First-principles data

trigonal Mg3Be3Se4Te2 [P3m1, #156], lattice fixed to that of Cd3Be3Se4Te2
functional: DFT-PBEsol
remark: without LO-TO splitting
highest zone-center phonon: 524 cm⁻¹